{"formula": "Sc3CS2", "sg": "P-3m1", "xc": "r²SCAN", "mean atomic volume [Å3/atom]": 16.1}
{"formula": "Y1 Zn2", "sg": "No. 227", "xc": "GGA-PBEsol", "mean atomic volume [Å3/atom]": 18.3}
{"formula": "Bi1 S1 Sb1 Te2", "sg": "No. 160", "xc": "optB86b-vdW", "mean atomic volume [Å3/atom]": 30.6}
{"formula": "Al1 C2 K1 N4", "sg": "No. 140", "xc": "r²SCAN", "mean atomic volume [Å3/atom]": 16.5}
{"formula": "Ca1 In2 Te4", "sg": "No. 121", "xc": "r2SCAN+rVV10", "mean atomic volume [Å3/atom]": 38.7}
{"formula": "N4 Sc3 Ta1", "sg": "No. 221", "xc": "r²SCAN", "mean atomic volume [Å3/atom]": 11.0}
{"formula": "C6 Ga1 Si1 Sr2", "sg": "No. 187", "xc": "r²SCAN", "mean atomic volume [Å3/atom]": 15.1}
{"formula": "Ag4 As2 Sr1", "sg": "No. 166", "xc": "r²SCAN", "mean atomic volume [Å3/atom]": 21.0}
{"formula": "Hg2 In1 Li1", "sg": "No. 225", "xc": "LDA", "mean atomic volume [Å3/atom]": 20.1}
{"formula": "Ge1 Hf2 P1", "sg": "No. 194", "xc": "r²SCAN", "mean atomic volume [Å3/atom]": 19.1}
{"formula": "Rh2HfAl", "sg": "Fm-3m", "xc": "r²SCAN", "mean atomic volume [Å3/atom]": 15.3}
{"formula": "SrB6O10", "sg": "P31", "xc": "r2SCAN+rVV10", "mean atomic volume [Å3/atom]": 11.8}